crystal & system & method & remark & overall ΔE per removed atom [eV] \\
\hline
hexagonal La2O3(0001) with no adsorbed species & reaction La* + 3 HCl(g) + NH3(g) → La vacancy holding 3 H + LaCl3(NH3)(g) at a top La atom (originally bonded to 6 O), 1.20 nm² cell & ωB97M-V//r2SCAN+rVV10 & not checked against measurements; the last uptake includes an O atom's return to its site & -2.20 \\
CoCl2(10-14) & reaction Co* + 2 Cl* + 2 N2H4(g) → Co vacancy + CoCl2(N2H4)2(g) at a top Co atom (originally bonded to 5 Cl), 1.49 nm² cell & RPBE//r2SCAN+rVV10 & not checked against measurements; another spin state is close in energy; its electronic state is in doubt & -0.85 \\
CuCl (110) & reaction Cu* + Cl* + NH3(g) → Cu vacancy + CuCl(NH3)(g) at a top Cu atom (originally bonded to 3 Cl), 1.60 nm² cell & ωB97M-V//r2SCAN+rVV10 & not checked against measurements; the whole slab distorted, so it may not be the real surface & 0.92 \\
BaF2 (111) & reaction Ba* + 2 F* + C2H6(g) → Ba vacancy + BaF(C2H5)(g) + HF(g) at a top Ba atom (originally bonded to 7 F), 1.48 nm² cell & HSE06-D3(BJ)//r2SCAN+rVV10 & r2SCAN+rVV10 missed its lab check on which materials etch & 8.71 \\
HfOF2 (amorphous) & reaction Hf* + 4 F* + Sn(acac)2(g) → Hf vacancy + HfF3(acac)(g) + SnF(acac)(g) at a top Hf atom (originally bonded to 6 F), 1.39 nm² cell & RPBE//r2SCAN+rVV10 & r2SCAN+rVV10 missed its lab check on which materials etch; one site of one small amorphous model & 0.25 \\
ZnF2 (110) & reaction Zn* + 2 F* + 2 NMe3(g) → Zn vacancy + ZnF2(NMe3)2(g) at a top Zn atom (originally bonded to 5 F), 1.65 nm² cell & rev-vdW-DF2//r2SCAN+rVV10 & not checked against measurements & 1.25 \\
CoF2(110) & reaction Co* + 2 F* + 2 Hhfac(g) → Co vacancy + Co(hfac)2(g) + 2 HF(g) at a top Co atom (originally bonded to 5 F), 1.25 nm² cell & HSE06-D3(BJ)//r2SCAN+rVV10 & r2SCAN+rVV10 missed its lab check on which materials etch; another spin state is close in energy & 2.39 \\
MgF2 (110) & reaction Mg* + 2 F* + en(g) → Mg vacancy + MgF2(en)(g) (en = ethylenediamine) at a top Mg atom (originally bonded to 5 F), 1.58 nm² cell & rev-vdW-DF2//r2SCAN+rVV10 & not checked against measurements & 3.47 \\
HfF4 (100) & reaction Hf* + 4 F* + en(g) → Hf vacancy + HfF4(en)(g) (en = ethylenediamine) at a top Hf atom (originally bonded to 6 F), 1.52 nm² cell & r2SCAN+rVV10 & not checked against measurements & 1.62 \\
α-phase PdCl2(110) & reaction Pd* + 2 Cl* + 2 PEt3(g) → Pd vacancy + PdCl2(PEt3)2(g) at a top Pd atom (originally bonded to 4 Cl), 1.55 nm² cell & rev-vdW-DF2//r2SCAN+rVV10 & not checked against measurements & -0.39 \\
GaF3(01-12) slab with one more GaF3 unit & reaction Ga* + 3 F* + Zn(C2H5)2(g) → GaF2(C2H5)(g) + ZnF(C2H5)(g) at the added Ga atom (originally bonded to 6 F), 2.01 nm² cell & ωB97M-V//r2SCAN+rVV10 & r2SCAN+rVV10 missed its lab check on which materials etch & 2.07 \\
(111) face of β-PbF2 & reaction Pb* + 2 F* + C2H6(g) → Pb vacancy + PbF(C2H5)(g) + HF(g) at a top Pb atom (originally bonded to 7 F), 1.35 nm² cell & r2SCAN+rVV10 & this method missed its lab check on which materials etch; may include a rearrangement of the surface; the vacancy's form may be peculiar to r2SCAN+rVV10 & 4.49 \\